Calculated properties

r2SCAN run on Ga₂Pd₂MgCa in P-3m1 finished: formation energy from the elements = -0.70 eV/atom